Compound  Symmetry  Case  Method  Remark  Result
h-BN  P63/mmc  Mg on B's site next to Si on B's site, at the measured lattice, charge +1, spin 1/2, about C1 symmetry, nucleus: N with 2 B at 1.43 to 1.44 Å and 1 Mg at 2.00 Å, with the most spin  DD-PBE0 on HSE06 geometries  -  ¹⁴N isotropic hyperfine coupling constant 45.1 MHz; nitrogen-14 anisotropic hyperfine parameter (A∥ − a)/2 35.5 MHz; ¹⁴N NQCC 4.23 MHz; Voronoi spin population of the atom 0.688 electrons
wurtzite gallium(III) nitride  -  P on the N site neighboring Fe on the Ga site, charge 0, spin 5/2, about C3v symmetry, nucleus: N with 3 Ga at 1.94 Å and 1 Fe at 1.95 Å, 1.95 Å from the atom with the most spin, mean of 3 alike  DD-PBE0 on HSE06 geometries  -  ¹⁴N isotropic hyperfine coupling constant 4.16 MHz; nitrogen-14 anisotropic hyperfine parameter (A∥ − a)/2 0.90 MHz; ¹⁴N NQCC -1.16 MHz; Voronoi spin population of the atom 0.173 electrons
w-aluminum nitride  -  interstitial H atom neighboring Ge on the Al site, charge -1, spin 1/2, about Cs symmetry, nucleus: N with 3 Al at 1.85 to 1.89 Å and 1 Ge at 2.01 Å, 2.01 Å from the atom with the most spin, mean of 2 alike  PBEsol on HSE06 geometries  this charge is never the stable one  ¹⁴N isotropic hyperfine coupling constant 36.1 MHz; nitrogen-14 anisotropic hyperfine parameter (A∥ − a)/2 3.94 MHz; ¹⁴N NQCC 1.40 MHz; Voronoi spin population of the atom 0.091 electrons
β-silicon nitride  -  interstitial Rh atom, charge +1, spin 1, about S6 symmetry, nucleus: N with 3 Si at 1.76 Å and 1 Rh at 2.46 Å, 2.46 Å from the atom with the most spin, mean of 6 alike  r2SCAN on HSE06 geometries  in a test radical the isotropic part was over 25% off the all-electron value  ¹⁴N isotropic hyperfine coupling constant 7.95 MHz; nitrogen-14 anisotropic hyperfine parameter (A∥ − a)/2 1.99 MHz